Calculated properties

We ran DFT-PBEsol on HfNbO4 in Cmmm (remark: doubtful: it includes the strain energy of another functional's geometry) and found that its energy difference ΔE with respect to the R-3m phase is -39.91 meV atom⁻¹.
When zinc-blende InP in F-43m is calculated with WC (remark: doubtful: it includes the strain energy of another functional's geometry), the energy difference ΔE with respect to the R-3m phase is -100.2 meV atom⁻¹.
We ran LDA (VWN) on 4H-cadmium(II) iodide in P63mc, hexagonal (remark: doubtful: it includes the strain energy of another functional's geometry) and found that its energy difference ΔE with respect to the R-3m phase is -0.03 meV atom⁻¹.
We ran LAK on Mg3ZnO4 in P4/mmm (remark: doubtful: it includes the strain energy of another functional's geometry) and found that its energy difference ΔE with respect to the R-3m phase is 1.17 meV atom⁻¹.